Simulation summary

formula  system  method  remark  local spin population from Voronoi analysis [electrons]
ferroelectric orthorhombic hafnium oxide  Ti incorporated on the Hf sublattice, charge +1, spin 1/2, about C1 symmetry, nucleus: Hf with 7 O at 2.03 to 2.26 Å, 2.26 Å from the atom with the most spin  DD-PBE0 on HSE06 geometries  a lower, rearranged state exists; the electron may be partly the host's own  -0.004